DFT results

| crystal | symmetry | theory | result |
|---|---|---|---|
| CuO7V2Zn | C2 | r²SCAN | mean on site force constant (Cu) 192 N/m; mean on site force constant (Zn) 153 N/m; mean on site force constant (V) 755 N/m; mean on site force constant (O) 249 N/m |
| O9Sr2V3 | Cc | r2SCAN+U | mean on site force constant (Sr) 85 N/m; mean on site force constant (V) 681 N/m; mean on site force constant (O) 241 N/m |
| C6H4Cl2N2NiO | P2/c | r2SCAN+rVV10 | mean on site force constant (Ni) 142 N/m; mean on site force constant (C) 804 N/m; mean on site force constant (O) 460 N/m; mean on site force constant (N) 566 N/m; mean on site force constant (H) 231 N/m; mean on site force constant (Cl) 78 N/m |
| LaScSe3 | Pnma | r2SCAN+rVV10 | mean on site force constant (La) 85 N/m; mean on site force constant (Sc) 123 N/m; mean on site force constant (Se) 99 N/m |
| BaAl2S4 | I422 | r2SCAN+rVV10 | mean on site force constant (Ba) 65 N/m; mean on site force constant (Al) 219 N/m; mean on site force constant (S) 143 N/m |
| LiScSe2 | R-3m | r²SCAN | mean on site force constant (Li) 17 N/m; mean on site force constant (Sc) 116 N/m; mean on site force constant (Se) 97 N/m |
| LiMnO4 | Cmcm | r²SCAN | mean on site force constant (Li) 37 N/m; mean on site force constant (Mn) 1128 N/m; mean on site force constant (O) 288 N/m |
| perovskite O3ScTb | - | r²SCAN | mean on site force constant (Tb) 224 N/m; mean on site force constant (Sc) 279 N/m; mean on site force constant (O) 177 N/m |
| O6Sc2W | P4_2/mnm | r²SCAN | mean on site force constant (Sc) 230 N/m; mean on site force constant (W) 574 N/m; mean on site force constant (O) 221 N/m |
| AsMnPd | P-62m | r²SCAN | mean on site force constant (Mn) 55 N/m; mean on site force constant (Pd) 77 N/m; mean on site force constant (As) 128 N/m |
| Cu2Na2O6Te | C2/m | r²SCAN | mean on site force constant (Na) 63 N/m; mean on site force constant (Cu) 206 N/m; mean on site force constant (Te) 693 N/m; mean on site force constant (O) 211 N/m |
| OPb3Zr5 | P6_3/mcm | r²SCAN | mean on site force constant (Zr) 139 N/m; mean on site force constant (Pb) 160 N/m; mean on site force constant (O) 58 N/m |
| GdFe4B | P6/mmm | r²SCAN | mean on site force constant (Gd) 132 N/m; mean on site force constant (Fe) 163 N/m; mean on site force constant (B) 158 N/m |
| Cd2O4Si | Fddd | r²SCAN | mean on site force constant (Cd) 141 N/m; mean on site force constant (Si) 689 N/m; mean on site force constant (O) 262 N/m |
| Ca3Te2S | P-3m1 | r2SCAN+rVV10 | mean on site force constant (Ca) 72 N/m; mean on site force constant (Te) 85 N/m; mean on site force constant (S) 68 N/m |
| VMoO5 | Cm | r2SCAN+U | mean on site force constant (V) 447 N/m; mean on site force constant (Mo) 670 N/m; mean on site force constant (O) 249 N/m |